Computed values

* alpha-Al2O3 [R-3c], Nb on Al's site: DD-RSH-CAM shortest Nb–O bond length, q = -1 2.11 Å, Nb displacement from the ideal lattice site, charge state -1 0.03 Å
* CrB-type tantalum monoboride, at the r2SCAN equilibrium geometry, lattice constants ordered c < a < b: HSE06 + Boltzmann transport with a constant relaxation time (remark: the same calculation in r2SCAN missed its lab check on Hall coefficients for a constant mean free path) low-field ordinary Hall constant at 295 K for a field applied along the a direction (positive if hole-like) -5.54 ×10⁻¹⁰ m³/C, ordinary low-field Hall coefficient RH for B ∥ b at 295 K (negative for electrons) -4.75 ×10⁻¹⁰ m³/C, weak-field ordinary Hall constant at 295 K for a c-axis field (positive if hole-like) -9.86 ×10⁻¹⁰ m³/C, directionally averaged low-field Hall coefficient R0 at T = 295 K -6.72 ×10⁻¹⁰ m³/C
* the reaction H2O* + Br* → HBr* + OH* on Mo(321): harmonic transition-state theory on RPBE//rev-vdW-DF2 lg(kf/s⁻¹) at 200 °C, site-normalised, unit coverages 0.4, lg(kf/s⁻¹) at 300 °C, site-normalised, unit coverages 2.4, lg(kf/s⁻¹) at 400 °C, site-normalised, unit coverages 3.8, log10 kb (s⁻¹ per site, unit coverages) at 300 °C 11.4
* gas-phase reaction InH2Me → InH + CH4: ωB97M-V//PBE0-D3(BJ) (remark: not checked against measurements) reaction enthalpy change, ΔH_rxn (298 K) -18.8 kJ/mol, Gibbs free energy of reaction at 298 K and 1 bar -50 kJ/mol, Gibbs free energy of reaction at 500 K and 1 bar -71 kJ/mol, Gibbs free energy of reaction at 700 K and 1 bar -91 kJ/mol
* adsorbed MoF6 on bare Ru(0001), adsorbed without dissociation, 0.99/nm²: rev-vdW-DF2 (remark: at best metastable, as a reacted form is lower in r2SCAN+rVV10) shortest Mo_ads–Ru_surf bond distance 2.49 Å
* otherwise H-terminated Si(001)-(2×1) with rebonded SB steps, reaction GeCl2(g) → GeCl2* (addition to dangling bonds; the Ge atom bridges the two sites) at the two atoms of the upper terrace's last dimer (bare Si and bare Si), lateral cell area of 4.73 nm²: r2SCAN+rVV10 (remark: not checked against measurements; one of the step's bonds has already formed) binding energy before reaction (negative if bound) -1.39 eV
* non-crystalline In–Ga–Zn oxide with [In]:[Ga]:[Zn] = 3:1:2, In atom (bonded to 6 O; to 5 O without the defect; 2.95 Å from the defect) at interstitial H (charge +1; as a hydroxyl; nearest metals Zn at 2.4 Å, In at 2.5 Å, Ga at 2.6 Å, Ga at 2.9 Å and In at 2.9 Å): r²SCAN (remark: not checked against measurements; a learned potential made the glass; includes a lasting rearrangement of the glass; without the cell's charged background, about 0.2 eV higher per unit of positive charge; with the core hole its sign may differ) initial-state In 1s core-level binding energy shift relative to the In average in the defect-free film 0.10 eV, ΔEB(In 1s, initial state) with respect to the same site in the defect-free cell -0.15 eV
* B2 CuY, cell and coordinates from the r²SCAN meta-GGA: GGA-PBEsol ρ₀ × λ, isotropic constant electron mean free path 11.5 ×10⁻¹⁶ Ω m²
* amorphous In-Zn oxide (In:Zn = 1:5), Zn atom (bonded to 5 O; 3.48 Å from the defect) at an O vacancy (charge +2; the missing O was bonded to 2 In and 2 Zn; nearest metals In at 1.8 Å, Zn at 2.2 Å, Zn at 2.5 Å, In at 2.9 Å and Zn at 3.2 Å): r²SCAN (remark: such values missed their lab check; a learned potential made the glass) ⁶⁷Zn NQCC (C_Q) -21.5 MHz, EFG asymmetry parameter η 0.24
* In–O bond rupture by aqueous H3PO4 attack on indium silicate modeled as the [In(OH)3–OSi(OH)3]⁻ cluster, 1 M etchant, 3 more waters treated explicitly, bond from the metal to the incoming group forms first: ωB97M-V/SMD//B3LYP-D4 (remark: this method missed its lab check; includes the metal's uptake of water; the metal may hold too few waters; forms with a further bridge, which can be much lower, were left out) free energy of the pre-reaction complex with respect to the isolated reactants at 25 °C -52.3 kJ/mol, relative Gibbs energy of intermediate 1 (bond intact, new group other than H2O on the metal center, 25 °C, separated reactants = 0) -70.4 kJ/mol, Gibbs free energy of the second transition state (H transfer) relative to the separated reactants at 25 °C -51.0 kJ/mol, G_rel of intermediate 2 after coordination of a new non-water ligand to the metal and before bond cleavage (25 °C, reference: separated reactants) -56.1 kJ/mol, Gibbs free energy change from the isolated reactants to transition state 3 (indium–oxygen bond scission) at 25 °C -33.0 kJ/mol, G_rel of the product complex (25 °C, reference: infinitely separated reactants) -43.9 kJ/mol
* hydroxylated (101) surface of α-cristobalite SiO2, 4.9 OH nm⁻², all single silanols, reaction O-H* + B2H6 → O-B2H5* + H2 (first ligand exchange), lateral cell area of 1.63 nm²: transition-state theory on r2SCAN+rVV10 (remark: this method missed its lab check on barriers; a lower path may exist; other bonds change too) log₁₀ of the first-order rate constant for reaction from the adsorbed state, in s⁻¹, at 300 °C 3.8, log₁₀ of the first-order rate constant for reaction from the adsorbed state, in s⁻¹, at 400 °C 4.9
* otherwise H-saturated Si(110), reaction SiH4(g) → SiH3* + H* (dissociative adsorption) at two bonded surface atoms (bare Ge and bare Ge), lateral cell area of 1.25 nm²: r2SCAN+rVV10 (remark: not checked against measurements) binding energy before reaction (negative if bound) -0.32 eV, energy of reaction, from isolated reactants to product -1.74 eV